First-principles data

Task: estimate the r2SCAN+SOC result for PdGaRhO6 (space group P42nm).
Answer: orbital magnetic moment of rhodium with spins along c 0.043 Bohr magnetons

Task: estimate the DFT-r2SCAN result for gold-197 Mössbauer spectra of Y3IrAu2In3 (space group P-62m).
Answer: quadrupolar splitting for Au 2.87 mm/s, electric field gradient V_zz at Au 27.1 ×10²¹ V/m² and gold electric field gradient (EFG) asymmetry parameter 0.00

Q: What does r2SCAN+rVV10 give for AlF3(01-12) (R-3c) on Sb2TeSe2(0001) (R3m)?
A: The interfacial dipole is 0.18 eV.

Task: estimate the r2SCAN+U+rVV10 result for LiMoCl6 (space group P1).
Answer: magnetization M 0.1 μB per atom

Task: estimate the r2SCAN+SOC result for CaMg3Ni8 (space group R3m).
Answer: magnetocrystalline anisotropy energy per unit volume 0.079 MJ/m³ and magnetocrystalline anisotropy (MCA) 0.0099 meV per magnetic atom

Task: estimate the r2SCAN+rVV10 result for AgInAlSe4 (space group I-4) (remark: elastically unstable).
Answer: 11 component of the elastic stiffness tensor in Voigt notation 29.7 GPa

Q: What does DFT-r2SCAN give for Ni4Pd5 (space group I4/mmm)?
A: The electric field gradient V_zz at Ni is 3.10 ×10²¹ V/m², the nickel electric field gradient (EFG) asymmetry parameter is 0.97, the Ni quadrupolar coupling constant C_Q (absolute value) is 12.1 MHz and the max. NQR freq. (Ni) is 6.96 MHz.

Task: estimate the DFT-r2SCAN result for Cs2NaIrH6 (space group P-3m1).
Answer: electric field gradient V_zz at Ir 5.37 ×10²¹ V/m², iridium electric field gradient (EFG) asymmetry parameter 0.00, Ir quadrupolar coupling constant C_Q (absolute value) 106 MHz and max. NQR freq. (Ir) 53.0 MHz

Q: What does r2SCAN+rVV10 give for osmium-189 Mössbauer spectra of PbOsBr6 (space group C2/c)?
A: The eQV_zz(Os) is 18.06 mm/s, the electric field gradient V_zz at Os is 25.4 ×10²¹ V/m² and the osmium electric field gradient (EFG) asymmetry parameter is 0.21.

Q: What does DFT-r2SCAN give for CrCo (space group Pm-3m)?
A: The magnetization is 1.56 T and the DOS spin polarization at E_F is 81 %.

Q: What does r2SCAN+rVV10 with HSE06 band edges give for Sn_i in TiSnO3 (space group P21/m) (under the most favorable growth conditions for the defect) (remark: further charges may be stable)?
A: The defect formation energy ΔH_D,q (q = +3, E_F = E_V) is -0.79 eV and the defect formation energy ΔH_D,q (q = +2, E_F = E_V) is 0.19 eV.

Task: estimate the DFT-r2SCAN result for the 197Au Mössbauer spectrum of Ca8Pd2Au (space group Cm).
Answer: quadrupolar splitting for Au -0.80 mm/s, electric field gradient V_zz at Au -7.20 ×10²¹ V/m² and gold electric field gradient (EFG) asymmetry parameter 0.56

Q: What does DFT-r2SCAN give for Sr5TaN4F2 (space group Amm2)?
A: The formation energy from the elements is -1.8 eV atom⁻¹.

Task: estimate the r2SCAN+rVV10 result for K3Nd3US8 (space group R-3m) (remark: 4f levels left out).
Answer: calculated band gap in the presence of spin-orbit coupling 0.77 eV

Task: estimate the DFT-r2SCAN result for the 197Au Mössbauer spectrum of Mn2CoAu (space group P4/mmm).
Answer: quadrupolar splitting for Au -2.31 mm/s, electric field gradient V_zz at Au -21.7 ×10²¹ V/m² and gold electric field gradient (EFG) asymmetry parameter 0.00

Q: What does DFT-r2SCAN give for B20 AuBe?
A: The electric field gradient V_zz at Au is -4.78 ×10²¹ V/m², the gold electric field gradient (EFG) asymmetry parameter is 0.00, the Au quadrupolar coupling constant C_Q (absolute value) is 63.2 MHz and the max. NQR freq. (Au) is 31.6 MHz.

Task: estimate the HSE06+SOC result for TaNiTe5 (space group Cmcm).
Answer: undoped thermopower at 300 K with ∇T along c -11 μV/K, undoped thermopower at 600 K with ∇T along c -24 μV/K and undoped thermopower at 900 K with ∇T along c -36 μV/K

Task: estimate the r2SCAN with HSE06 band edges result for Ca_i in ilmenite-type calcium stannate (under the most favorable growth conditions for the defect).
Answer: E_form (E_F at midgap) 0.94 eV

Task: estimate the DFT-r2SCAN result for C14 Laves phase SmRu2.
Answer: formation energy from the elements -0.2 eV atom⁻¹

Q: What does DFT-r2SCAN give for Ba2Pd3AuGe4 (space group P-4m2)?
A: The electric field gradient V_zz at Au is 10.2 ×10²¹ V/m² and the gold electric field gradient (EFG) asymmetry parameter is 0.00.

Task: estimate the HSE06+SOC result for p-type transport in Sn2Sb2Te5 (space group P-3m1).
Answer: peak relaxation-time-normalized power factor at 600 K 56 ×10¹⁰ W/(m K² s) and peak relaxation-time-normalized power factor at 900 K 81 ×10¹⁰ W/(m K² s)

Q: What does r2SCAN+SOC give for potassium tetrafluoromanganate(II) (space group I4/mmm)?
A: The orbital magnetic moment of manganese with spins along c is 0.002 Bohr magnetons and the Mn orbital magnetic moment (spin quantization axis along [110]) is 0.002 Bohr magnetons.

Q: What does DFT-r2SCAN give for Mg14ZnFeO16 (space group Pmmm)?
A: The minimum spin-wave velocity is 0.65 km s⁻¹.

Q: What does DFT-r2SCAN give for SrLa2C (space group P-3m1)?
A: The magnetization M is 0.0 μB per atom.